DFT results

[r²SCAN + T-matrix and Boltzmann transport] 4H-SiC, Mn on C's site, 4H polytype, quasi-cubic (k) C site, charge +2, 3 unpaired electrons, Mn relaxed off the site, like an interstitial beside a vacancy, no free-carrier scattering, 1e20 defects/cm³ (remark: this method missed its lab check on dopants that give free carriers; the defect's scattering is probably a little low; leaves out scattering by the defect's spin or reorientation): κ_lat perpendicular to c at 300 K = 147 W m-1 K-1, lattice thermal conductivity along the c axis at 300 K = 136 W m-1 K-1